{"formula": "Ca3PClI2", "sg": "P4/mmm, tetragonal", "xc": "PET-OMAD-S (machine-learned potential)", "shear modulus (Hill average) [GPa]": 23.61, "Young's modulus (Hill average) [GPa]": 58.44, "elastic constant C11 [GPa]": 89.38, "elastic constant C12 [GPa]": 15.06, "elastic constant C13 [GPa]": 11.43, "elastic constant C33 [GPa]": 80.31}